First-principles data

Q: What does DFT (r2SCAN) give for MgSc3O (Cmcm)?
A: The volume is 18.5 Å³ per atom.

Task: estimate the SevenNet-l3i5 (machine-learned potential) result for cubic SnAl3Fe2 (Fd-3m).
Answer: volume 15.2 Å³ per atom

Q: What does DFT (r2SCAN) give for trigonal ordered Hg2SnS1.5Te1.5 (P3m1)?
A: The volume is 25.5 Å³ per atom.

Q: What does DFT-PBEsol give for tetragonal K4Cd4As2BiSb (I4mm) (-3.6% biaxial strain in the (110) plane)?
A: The volume is 27.9 Å³ per atom.

Q: What does DFT (r2SCAN) give for rhombohedral YbLiO2 (R-3m)?
A: The volume is 11.4 Å³ per atom.

Q: What does PET-MAD-S 1.6 (machine-learned potential) give for monoclinic ordered Sn0.5Ge0.5 (C2/m)?
A: The volume is 29.0 Å³ per atom.

Q: What does GAM give for trigonal Au2Ni7 (P-31m)?
A: The volume is 13.0 Å³ per atom.

Task: estimate the r2SCAN+D3(BJ)-ATM result for Na3VTe4 (I-43m).
Answer: volume 30.0 Å³ per atom